First-principles data

## Ga<sub>5</sub>InBa<sub>4</sub>Si<sub>2</sub> in No. 44
DFT-PBEsol results
remark: doubtful: the cell and its end members may not have kept one structure
energy of mixing from Ba2Ga3Si and Ba2In3Si in the P-6m2 structure: 7.319 meV/atom